an As dangling bond (backed by one Al, one Ga and one In) with added OH near the interface of Al2O3 on As-terminated In0.5Ga0.5As(001), 1.1 Å into the In0.5Ga0.5As from interface 1, the upper As-terminated (001) face of In0.5Ga0.5As against Al2O3 | r²SCAN (remark: one site in one model; the site was built around H, so may be tight; a lower structure may be missing; the passivant doesn't stay bonded at the defect; the defect moves or rebonds away from this site; not checked against measurements) | ΔE of passivation with O2 and H2 molecular references at EF = E_midgap(In0.5Ga0.5As), negative = exothermic: -3.59 eV | energy of passivation by H2O with release of 1/2 H2 (exothermic if negative), Fermi level at mid-gap of In0.5Ga0.5As: -1.11 eV
a Si dangling bond (backed by one Ge, one O and one Si) with added OH near the interface of HfO2/SiO2 on Si0.5Ge0.5(001) strained to Si, 0.4 Å into the Si0.5Ge0.5 from interface 4, the lower (001) face of Si0.5Ge0.5 against SiO2 | HISS (remark: one site in one model; the site was built around H, so may be tight; a lower structure may be missing; not checked against measurements) | ΔE of passivation with O2 and H2 molecular references at EF = E_midgap(Si0.5Ge0.5), negative = exothermic: -5.04 eV | energy of passivation by H2O with release of 1/2 H2 (exothermic if negative), Fermi level at mid-gap of Si0.5Ge0.5: -2.28 eV
Si dangling bond (backed by two C and one N) with added OH near the interface of nitrided SiO2 on 4H-SiC(11-20), site 0.7 Å into 4H-SiC from slab interface 1 | r²SCAN (remark: one site in one model; the site was built around H, so may be tight; a lower structure may be missing; its depth differs with its charge; not checked against measurements) | passivation reaction energy (negative if exothermic) exchanging atoms with O2 molecules and H2 molecules (Fermi level at mid-gap of 4H-SiC): -5.18 eV | defect passivation reaction energy from H2O evolving 1/2 H2, exothermic negative, EF at midgap of 4H-SiC: -2.69 eV
SiO2 on pseudomorphic Si0.75Ge0.25(110) with the in-plane lattice constant of Si, Si dangling bond (backed by three Si, a centre of the Pb family) with added OH near the interface, within Si0.75Ge0.25, 0.8 Å from interface no. 2 | HISS (remark: one site in one model; the site was built around H, so may be tight; a lower structure may be missing; not checked against measurements) | ΔE of passivation with O2 and H2 molecular references at EF = E_midgap(Si0.75Ge0.25), negative = exothermic: -4.17 eV | energy of passivation by H2O with release of 1/2 H2 (exothermic if negative), Fermi level at mid-gap of Si0.75Ge0.25: -1.41 eV